Calculated properties

Q: What does PBEsol give for the (11-20) surface of Be2BiI (P3m1) (8.2 Å film) (remark: doubtful: the cells may differ in a second way, such as a distortion that only some of them made, so their differences needn't come from the stated change)?
A: The electron affinity is 3.76 eV.

Task: estimate the HSE06@PBE result for the Zn3STe2 (11-20) surface (P3m1) (6.2 Å thick).
Answer: electron affinity 3.45 eV

Q: What does HSE06@PBE give for a 2D form of GaS?
A: The electron affinity is 3.47 eV.

Task: estimate the HSEsol result for the La4N2Se3 (100) surface (Pnnm) (14.4 Å thick).
Answer: electron affinity 2.48 eV

Task: estimate the PBEsol result for the Mg2SnSiN4 (100) surface (I-4) (9.5 Å thick).
Answer: electron affinity 5.35 eV

Task: estimate the PBE result for the (11-20) surface of ScAlCTe (R3m) (11.4 Å film).
Answer: electron affinity 3.81 eV

Task: estimate the HSE06@PBE result for a 2D form of alpha-Bi2Se3 (1 layer thick).
Answer: electron affinity 4.82 eV

In experiments on TiO2 (phase not stated), the electron affinity is 4.1 eV (from conduction band minimum versus vacuum).
Task: estimate the HSE06 result for the bronze-phase TiO2 (001) surface (19.0 Å thick).
Answer: electron affinity 3.98 eV

Q: What does PBE give for the ZnSiPAs (11-20) surface (R3m) (5.8 Å thick)?
A: The electron affinity is 4.89 eV.

Q: What does HSE06@PBE give for the ordered Mg0.5Zn0.5F2 (010) surface (Cmmm) (13.5 Å thick)?
A: The electron affinity is 3.82 eV.

Q: What does LDA give for the In2Al2PAs3 (010) surface (Cm) (4.1 Å thick)?
A: The electron affinity is 3.93 eV.

Q: What does r2SCAN+rVV10 give for a 2D form of ZrSnS4 (P2/m) (3 ML)?
A: The electron affinity is 6.41 eV.